DFT results

wurtzite ZnO (space group P63mc), Mn on Zn's site, charge +2, spin 3/2, about Cs symmetry, nucleus: Zn with 4 O at 1.93 to 2.04 Å, 3.33 Å from the atom with the most spin, mean of 2 alike
functional: DD-PBE0 on HSE06 geometries
remark: the isotropic part lacks core polarization
⁶⁷Zn Fermi contact parameter a: 2.31 MHz
⁶⁷Zn dipolar hyperfine coupling T (A∥ = a_iso + 2T): 0.34 MHz